Computed values

[LAK on r2SCAN geometries] amorphous phase of InGaZnO4 (270 K/ps quench), O atom (neighbours In at 2.09 Å (which has 5 O), In at 2.20 Å (6 O), In at 2.36 Å (5 O), In at 2.50 Å (6 O); 3.47 Å from the defect) at an O vacancy holding one H (charge 0; as H on metal; the missing O was bonded to 1 In, 1 Ga and 2 Zn; nearest metals Zn at 1.7 Å, In at 2.1 Å, Ga at 2.3 Å, Zn at 2.4 Å and In at 3.4 Å) (remark: not checked against measurements; a learned potential made the glass; it may ionize in a larger cell; this form is never the stable one in HSE06): isotropic hyperfine interaction constant of the ¹⁷O nucleus = -46.2 MHz, smallest-magnitude principal component of the oxygen-17 hyperfine interaction = -38.1 MHz, principal value of A(¹⁷O) with the second-largest magnitude = -38.3 MHz, principal ¹⁷O HFCC (largest in magnitude) = -62.1 MHz